Computed values

At the PBE level, SnSi4C5 (P3m1, no. 156) (+1.6% biaxial strain in the (0001) plane) shows a calculated minimum vertical band gap of 2.266 eV.